First-principles data

Mg3BN3 [P4/mmm], +1.2% shear strain between [110] and [001]
functional: r2SCAN
average nearest-neighbor distance ⟨d$_{NN}$⟩: 1.749 Å
shortest N–neighbor distance in the first coordination shell: 1.340 Å
longest N–X distance (X = first-shell neighbor): 2.176 Å

CdMgTeS [Pm, no. 6], +1.8% shear strain between [001] and [010]
functional: HSE06
average nearest-neighbor distance ⟨d$_{NN}$⟩: 2.574 Å
shortest S–neighbor distance in the first coordination shell: 2.458 Å
longest S–X distance (X = first-shell neighbor): 2.696 Å

Ga$_{2}$ZnPd$_{2}$Sc [P-3m1, no. 164], on the lattice of ScPd2AgGa2
functional: r2SCAN
average nearest-neighbor distance ⟨d$_{NN}$⟩: 2.658 Å
average Zn-site bond length (14 nearest neighbors): 2.883 Å

Cu2HgBrCl2I [P1], +1.6% biaxial strain in the (001) plane, other dimensions held
functional: HSE06
average nearest-neighbor distance ⟨d$_{NN}$⟩: 2.449 Å
shortest Cl–neighbor distance in the first coordination shell: 2.332 Å
longest Cl–X distance (X = first-shell neighbor): 2.358 Å

SrPtZn [P63/mmc], on the lattice of BaPtZn
functional: r2SCAN
average nearest-neighbor distance ⟨d$_{NN}$⟩: 2.856 Å
average Sr-site bond length (12 nearest neighbors): 3.433 Å

W4Ni3 [P6/mmm], on the lattice of Ta4Ni3
functional: r2SCAN
average nearest-neighbor distance ⟨d$_{NN}$⟩: 2.540 Å
mean first-shell distance at the W site: 2.887 Å

Ca8Cd3Ag [P422], on the lattice of Ca8Zn3Ag
functional: r2SCAN
average nearest-neighbor distance ⟨d$_{NN}$⟩: 3.205 Å
average Cd-site bond length (10 nearest neighbors): 3.261 Å

In4Ga3P7 [R3m], on the lattice of In4Ga3As7
functional: r2SCAN
average nearest-neighbor distance ⟨d$_{NN}$⟩: 2.520 Å
average P-site bond length (4 nearest neighbors): 2.568 Å

GeSb$_{2}$Te$_{4}$ (GST-124) [R3m, no. 160], +0.75% shear strain between [1-100] and [0001]
functional: r2SCAN+rVV10
average nearest-neighbor distance ⟨d$_{NN}$⟩: 2.962 Å
shortest Ge–neighbor distance in the first coordination shell: 2.813 Å
longest Ge–X distance (X = first-shell neighbor): 2.814 Å

Ga2NP [P3m1], +2.4% biaxial strain in the (10-10) plane, other dimensions held
functional: PBEsol
average nearest-neighbor distance ⟨d$_{NN}$⟩: 2.087 Å
shortest Ga–neighbor distance in the first coordination shell: 1.982 Å
longest Ga–X distance (X = first-shell neighbor): 2.417 Å

Cu$_{6}$LiGe [P-6m2, no. 187], on the lattice of PdCu6Ge
functional: r2SCAN
average nearest-neighbor distance ⟨d$_{NN}$⟩: 2.577 Å
average Li-site bond length (12 nearest neighbors): 2.600 Å

AlMn$_{2}$Ge [I4mm, no. 107], +2% uniaxial strain along [110], other dimensions held
functional: r2SCAN
average nearest-neighbor distance ⟨d$_{NN}$⟩: 2.425 Å
shortest Mn–neighbor distance in the first coordination shell: 2.331 Å
longest Mn–X distance (X = first-shell neighbor): 2.916 Å

Zn$_{4}$Pt$_{3}$Rh [P4/mmm, no. 123], +4.5% shear strain between [100] and [001]
functional: r2SCAN
average nearest-neighbor distance ⟨d$_{NN}$⟩: 2.559 Å
shortest Zn–neighbor distance in the first coordination shell: 2.551 Å
longest Zn–X distance (X = first-shell neighbor): 3.087 Å

InNiPd [P4/nmm, no. 129], on the lattice of PdNiGe
functional: r2SCAN
average nearest-neighbor distance ⟨d$_{NN}$⟩: 2.517 Å
average In-site bond length (9 nearest neighbors): 2.535 Å

In$_{3}$BN$_{2}$As$_{2}$ [Cm, no. 8], on the lattice of Ga3BN2As2
functional: r2SCAN
average nearest-neighbor distance ⟨d$_{NN}$⟩: 1.900 Å
mean first-shell distance at the In site: 2.077 Å

TaVNi6 [Cmmm], +3% uniaxial strain along [100], other dimensions held
functional: r2SCAN
average nearest-neighbor distance ⟨d$_{NN}$⟩: 2.481 Å
shortest V–neighbor distance in the first coordination shell: 2.514 Å
longest V–X distance (X = first-shell neighbor): 2.585 Å